First-principles data

RbBrF2 in R-3m / vdW-DF3-opt1 (remark: without LO-TO splitting) / highest zone-center phonon 452 cm⁻¹
TiSi₃C₄ in P4̄m2 / SevenNet-0 (machine-learned potential) (remark: without LO-TO splitting) / highest zone-center phonon 814 cm⁻¹
InCu₂Sn₄ in R3̄m, (112̄0) biaxial strain, ε = -1% / GGA-PBEsol (remark: without LO-TO splitting) / highest zone-center phonon 159 cm⁻¹
KTlS₃ in Cmc2₁ / r²SCAN (remark: without LO-TO splitting) / highest zone-center phonon 460 cm⁻¹
CuGeAsTe in R3m / SevenNet-0 (machine-learned potential) (remark: without LO-TO splitting) / highest zone-center phonon 205 cm⁻¹
Pb2Cd2S3Se in R-3m / GGA-PBEsol (remark: without LO-TO splitting) / highest zone-center phonon 242 cm⁻¹
SrFeCoP₂ in I4̄m2 / HSE (remark: without LO-TO splitting) / highest zone-center phonon 422 cm⁻¹
Cd₂SnPbGe₂P₂As₂ in P1, (100) biaxial strain, ε = -0.8% / MACE-MPA-0 (machine-learned potential) (remark: without LO-TO splitting) / highest zone-center phonon 284 cm⁻¹